Computed values

At the ωB97X-D3(BJ) level, the post-reaction complex of the ligand exchange RhCl3 + Ga(CH3)3 → Rh(CH3)Cl2 + Ga(CH3)2Cl in the gas phase (total electron spin 0) shows a rhodium–gallium interatomic distance for the additional bond joining the reactants of 2.49 Å, a Mayer bond order (MBO) of the additional Rh–Ga bond linking the reactants of 0.32, a rhodium–carbon interatomic distance for the additional bond joining the reactants of 2.04 Å, a Mayer bond order (MBO) of the additional Rh–C bond linking the reactants of 1.01, a chlorine–gallium interatomic distance for the additional bond joining the reactants of 2.24 Å and a Mayer bond order (MBO) of the additional Cl–Ga bond linking the reactants of 0.69.